Compound  Case  Method  Remark  Segregation energy at the most stable site, relative to a substitutional site in bulk Ir (negative = favorable segregation) [eV]
F-doped Σ3 (112)[11̄0] symmetric tilt grain boundary of fcc Ir  one solute atom per 0.72 nm²  r²SCAN  this method missed its lab check  -1.45
interfacial W in the Ir(111)/SiO₂(0001) coincidence interface (crystalline SiO₂, α-quartz structure, O-terminated)  one solute atom per 0.83 nm², matched at 13:4 surface cells, rotated by 13.9°, SiO2 strained by -0.4% and -0.4%  RPBE  not checked against measurements; an idealized interface, with no sites tried inside the SiO2; the partner has distorted  -1.31